{"formula": "Ti₂SnPtSe₈", "sg": "C2/m", "xc": "rVV10", "E_f [eV atom⁻¹]": -0.65}
{"formula": "La₂PdAl₆", "case": "film, in (101̄0) orientation,, about 10 Å thick (on the ordered crystal's own axes)", "xc": "optB88-vdW", "electronic density of states near the Fermi level (within about 0.2 eV) [states/eV per atom]": 0.492}
{"formula": "ordered GaAs₀.₈Sb₀.₂", "sg": "I4̄", "case": "point defect Zn_Ga (next to 4 As), 1 in 20", "xc": "DFT (r2SCAN)", "remark": "doubtful", "substitution energy [eV]": 0.55}
{"formula": "(0 0 1) ZrIr surface", "sg": "Cmcm", "case": "6.5 Å film", "xc": "r2SCAN+SOC", "electronic density of states near the Fermi level (within about 0.2 eV) [states/eV per atom]": 0.638}
{"formula": "(1 1 0) CrTaC₂ surface", "sg": "P4/mmm", "case": "6.5 Å film", "xc": "HISS", "remark": "doubtful: it includes the strain energy of another functional's geometry", "surface energy [J m-2]": 2.26}
{"formula": "ZrNi8Zn3", "sg": "P3m1", "case": "Al substituting for Zn (next to 12 Ni, 1 Zn and 3 Zr), 1 in 9", "xc": "DFT (r2SCAN)", "substitution energy [eV]": -0.76}
{"formula": "Ta₂Nb₄As₃P₃", "sg": "Cm", "case": "neutral point defect V_Nb (site 4 of 4), 36-atom cell, from the pure elements", "xc": "DFT (PBEsol)", "defect formation energy [eV]": 4.22}
{"formula": "YInGeS₄", "sg": "P2₁", "case": "point defect Br_S (site 1 of 4), 1 in 16", "xc": "DFT-LDA", "remark": "doubtful", "calculated largest eigenvalue gap in the neighborhood of the Fermi level [eV]": 0.732}